DFT results

Sc4PAsBi2 (space group P2/m, No. 10), at a pressure of 1.5 GPa / DFT-HSE06 / calculated band gap: 0.00 eV
Ag2CoSiO4 (space group I-42m) / SevenNet-0 (machine-learned potential) / volume: 13.4 Å³ per atom